DFT results

crystal	symmetry	system	method	remark	harmonic average of the effective mass of holes over crystal directions [m₀]
alpha-MoNiO4	-	-	r2SCAN	doubtful	2.755
C24H28N2O4	C2/c	at 2 GPa	rVV10	-	2.417
C2F6Hg2O6S2	#2	6 GPa	rMGGAC	doubtful	4.287
BaLiS3Y	#11	-	HSE06	doubtful	1.009